First-principles data

DFT-r2SCAN predicts that Ni3Zn (Pm-3m) has a R at λ = 450 nm of 61 %, a R at λ = 550 nm of 68 %, a R at λ = 633 nm of 67 % and a R at λ = 650 nm of 67 %. DFT-r2SCAN gives Sr2AgIn2 (Amm2) an avg. Bader charge (Sr) of 1.31 e, an avg. Bader charge (Ag) of -0.82 e and an avg. Bader charge (In) of -0.90 e. r2SCAN+U predicts that SnVO(PO4) (P-1) has a spacing between the uppermost valence band and the next one of like spin of 0.63 eV. DFT-HSE06 gives Sr2Cu2FeAlO7 (Ima2) a theoretical lowest direct bandgap of 3.57 eV.